Computed values

compound & experimental value & method & remark & refractive index (RI) & linear birefringence \\
\hline
NaCl-type CaSe & refractive index = 2.274 (B1, at 589 nm) & revPBE & of the electrons alone, at long wavelengths & 2.34 & 0.000 \\